DFT results

[r²SCAN] hexagonal ZrPdSn (P6_3/mmc, hexagonal), neutral missing palladium atom, 36-atom cell: density of states within about 0.4 eV of the Fermi energy = 0.594 states/eV per atom
[HSE06] trigonal HfNi2As2 (P-3m1, trigonal), copper atom occupying a nickel lattice site, 1 in 12: density of states within about 0.4 eV of the Fermi energy = 0.348 states/eV per atom